| crystal | space group | system | theory | computed band gap [eV] | measured |
|---|---|---|---|---|---|
| NbRu2Pt | Fm-3m | - | RPBE | 0.0 | - |
| LiCaHSiO$_4$ | P2$_1$ | - | PBE0@PBE | 7.5 | - |
| Ge$_6$SSe$_3$Te$_2$ | Cm | - | r2SCAN | 0.4 | - |
| Ta2CoCu | P4/mmm | - | PBE | 0.0 | - |
| ScNbC$_2$ | R$\bar{3}$m | - | PBEsol | 0.0 | - |
| HgCl | I4/mmm | -2% biaxial strain in the (100) plane | LDA | 1.9 | unstrained HgCl (I4/mmm): band gap 3.5 eV |
| InGaSb2 | P3m1 | at 1.5 GPa | r2SCAN+D3(BJ) | 0.0 | Ga0.5In0.5Sb (alloy, F-43m) at ambient pressure: band gap 0.43 eV |
| rocksalt yttrium antimonide | Fm$\bar{3}$m | at a pressure of 1.5 GPa | LDA | 0.0 | - |
| InScN$_2$ | P$\bar{4}$m2 | - | PBEsol | 1.2 | - |
| ScGe$_2$SbTe$_5$ | P3m1 | under uniaxial strain of +0.8% in the [1$\bar{1}$00] direction | HSE06 | 0.6 | - |
| Ga2AlPAs2 | I-4m2 | - | GW (G0W0@PBEsol) | 1.9 | - |
| YLaAl$_2$O$_6$ | P$\bar{3}$m1 | - | HSE06@PBE | 5.0 | - |